With DD-r2SCAN, we obtain for C on O's site next to N on O's site in β-Ga2O3 in C2/m (in its lowest form at each charge) (remark: not checked against measurements) a transition level ε(3+/+) measured from the VBM of 3.07 eV, a pressure coefficient of ε(+3/+1) − E_V of -11 meV/GPa and a rate of change with pressure of E_C − E_T for the (+3/+1) level of 56 meV/GPa.

Calculations on a vacancy of B beside an adatom of H in free-standing monolayer h-BN with r2SCAN+rVV10 + SOC (remark: an unsure charge correction; such values missed their lab check) yield a transition level ε(-/2-) measured from the VBM of 5.24 eV and an ε(-1/-2) vs. vacuum of -0.80 eV.

Calculations on a F_{O}-V_{O} pair in monoclinic HfO₂ (most favourable atomic arrangement for each defect charge) with DFT-r2SCAN (remark: the pair may not be bound; its two charges lie on unlike sites or axes; not checked against measurements) yield a transition level ε(2+/+) measured from the VBM of 3.04 eV, a pressure coefficient of ε(+2/+1) − E_V of 1 meV/GPa and a rate of change with pressure of E_C − E_T for the (+2/+1) level of 5 meV/GPa.

Calculations on Hᵢ in bixbyite In₂O₃ in Ia3̄ with r2SCAN with HSE06 band edges + a hydrogenic model with r2SCAN's band mass (remark: a lower state may be missing; the host's gap may be too narrow) yield a transition level ε(+/0) measured from the VBM of 2.58 eV and a donor ionization energy (+/0) of 0.03 eV.

With DFT-HSE06, we obtain for the N_O defect in a-In-Ga-Zn-O with a cation ratio of In:Ga:Zn = 3:1:1 (fourfold O site in the pristine host, with Ga at 2.00 Å and In at 2.19, 2.32 and 2.34 Å) (remark: a learned potential made the glass; not checked against measurements, and a related check on crystals missed; one site in one model) a transition level ε(+/-) measured from the VBM of 1.61 eV.

With DD-RSH-CAM + a hydrogenic model with r2SCAN's band mass, we obtain for Sb_{Ge} in GeSi₃ in P4̄m2 (atomically ordered alloy) (remark: this method missed its lab check) a transition level ε(+/0) measured from the VBM of 0.87 eV and a donor ionization energy (+/0) of 0.03 eV.

Calculations on a B_{C}-P_{C} pair in 4H-SiC (most favourable atomic arrangement for each defect charge) with DD-r2SCAN (remark: its two charges lie on unlike sites or axes; not checked against measurements) yield a transition level ε(+/0) measured from the VBM of 0.66 eV, a pressure coefficient of ε(+1/0) − E_V of 5 meV/GPa and a rate of change with pressure of E_C − E_T for the (+1/0) level of -2 meV/GPa.

Calculations on Beᵢ in c-Si (spin state with total moment 0 μB for defect charge +2 and 1 μB for defect charge +1) with DD-r2SCAN yield a transition level ε(2+/+) measured from the VBM of 0.33 eV and a transition level ε(2+/+) measured down from the CBM of 0.82 eV.

Calculations on Agᵢ in sinoite (Si₂ON₂) with DFT-HSE06 (remark: a lower state may be missing; the carriers may be the host's own; less sure for a partly filled d or f shell; the host's gap may be too narrow; this method missed its lab check) yield a transition level ε(+/-) measured from the VBM of 4.98 eV and a transition level ε(+/-) measured down from the CBM of 1.61 eV.

Calculations on Si on Be's site in wurtzite BeO in P63mc with r2SCAN with HSE06 band edges (remark: not converged with the cell's size; an unsure finite-size correction; a charge may not be stable; the host's gap may be too narrow) yield a transition level ε(3-/4-) measured from the VBM of 8.59 eV and a transition level ε(3-/4-) measured down from the CBM of 0.98 eV.

With r2SCAN+rVV10 + SOC, we obtain for a vacancy of Mo beside O on S's site in free-standing monolayer 2H-MoS2 (remark: such values missed their lab check) a transition level ε(+/0) measured from the VBM of -0.11 eV, a donor ionization energy (+/0) of 1.84 eV, an ε(+1/0) vs. vacuum of -6.24 eV, an acceptor ionization energy (0/-) of 0.93 eV, a transition level ε(0/-) measured down from the CBM of 0.80 eV and an ε(0/-1) vs. vacuum of -5.19 eV.

With HISS, we obtain for Ti_{Si} in beta-Si₃N₄ (spin state with total moment 0 μB for defect charge 0 and 1 μB for defect charge -1) (remark: this method missed its lab check) an acceptor ionization energy (0/-) of 3.75 eV and a transition level ε(0/-) measured down from the CBM of 2.87 eV.

Calculations on Ruᵢ in sapphire (Al₂O₃) (spin state with total moment 2 μB for defect charge 0 and 1 μB for defect charge -1) with DFT-r2SCAN (remark: the spin is unsure; one charge is never the lowest (negative U); this method missed its lab check) yield an acceptor ionization energy (0/-) of 5.83 eV and a transition level ε(0/-) measured down from the CBM of 1.32 eV.

With DFT-HSE06, we obtain for Sn_W in free-standing monolayer 2H-WSe₂ (remark: such values missed their lab check) a transition level ε(+/0) measured from the VBM of 0.28 eV, a donor ionization energy (+/0) of 1.80 eV, an ε(+1/0) vs. vacuum of -5.19 eV, an acceptor ionization energy (0/-) of 1.09 eV, a transition level ε(0/-) measured down from the CBM of 0.99 eV and an ε(0/-1) vs. vacuum of -4.39 eV.

With DD-r2SCAN, we obtain for a Mg_{Ga}-Fᵢ pair in wurtzite GaN (most favourable atomic arrangement for each defect charge) (remark: not checked against measurements) an acceptor ionization energy (0/-) of 1.25 eV, a pressure coefficient of ε(0/-1) − E_V of 0 meV/GPa and a rate of change with pressure of E_C − E_T for the (0/-1) level of 38 meV/GPa.

With DFT-HSE06, we obtain for Mo_{Ge} in cristobalite-like GeSe₂ in I4̄2d (remark: less sure for a partly filled d or f shell; a charge may not be stable; the host's gap may be too narrow) an acceptor ionization energy (0/-) of 1.74 eV, a transition level ε(0/-) measured down from the CBM of 0.73 eV, a transition level ε(-/2-) measured from the VBM of 1.84 eV and a transition level ε(-/2-) measured down from the CBM of 0.64 eV.